WC gives orthorhombic CsO4I (0 0 1) (space group No. 62) (thickness t = 14.4 Å) (remark: doubtful: it includes the strain energy of another functional's geometry) a γ_surf of 0.1 J/m².
HSE06 gives Mg3Hf2TaN6 (1 0 0) (space group No. 12) (thickness t = 13.3 Å) a theoretical VBM–CBM gap of 0.0 eV.
AM05 gives Zr3CoBi (space group P21/m) (remark: doubtful: it includes the strain energy of another functional's geometry) a formation energy of -0.4 eV/atom.
PBEsol predicts that the (0 0 1) facet of michenerite (PdBiTe) (thickness t = 6.6 Å) has an ionization potential of 4.6 eV.
PBEsol predicts that HfZrN2O (1 0 0) (space group No. 107) (thickness t = 6.0 Å) has a γ_surf of 1.2 J/m².
LDA predicts that Y3Ni2Si2 (0 1 0) (space group No. 71) (thickness t = 6.1 Å) has a DOS within ~0.2 eV of EF of 1.029 states/eV per atom.
r²SCAN+SOC predicts that the point defect V_Ir^{×} in Y2IrRh (space group No. 123) (32-atom host supercell, chemical potentials taken from the elemental phases) has a defect formation energy of 1.4 eV.
MACE-MPA-0 (machine-learned potential) gives Ir4Rh3 (space group No. 139) (remark: without LO-TO splitting) a highest optical phonon frequency at Γ of 206 1/cm.
PBEsol gives the point defect Al_Co^{×} (site 2 of 2) in TaCo6Al (space group No. 187) (24-site supercell) a DOS within ~0.4 eV of EF of 1.230 states/eV per atom, a spin polarization near EF of -33.23 %, a net spin magnetization integrated over the cell of 11.21 μ_B and a largest single-site spin moment (m_max) of 0.993 μ_B.
PET-OMat-S (machine-learned potential) predicts that Sc5Co2 (space group No. 15) has a K0 of 69 GPa.
PBEsol predicts that the point defect V_Zn^{×} in BaMgAu2Zn2 (space group No. 12) (24-atom host supercell, chemical potentials taken from the elemental phases) has a defect formation energy of 0.9 eV.
HSE06 gives Fr2MgF4 (space group No. 139) a formation energy of -3.1 eV/atom.